crystal	system	method	remark	ALD window upper limit (scan range 50–400 °C) [°C]
thermal ALD of ruthenium on Ru(10-11) from Ru(1,3-cyclohexadiene)(CO)$_3$ with O$_2$ then H$_2$ as co-reactants	doses: 10 Pa for 2 s then 100 Pa for 10 s then 100 Pa for 10 s, with 5 s purges, chd: 1,3-cyclohexadiene	a mean-field microkinetic model on optB88-vdW//rev-vdW-DF2 (worse than guessing on published processes)	this model missed its lab check; the precursor already loosens a ligand as it lands; the model has no sink for the precursor's carbon, so any that stays limits growth; no sign that the precursor is stable; saturation is unsure, as dense layers rebuild the surface	75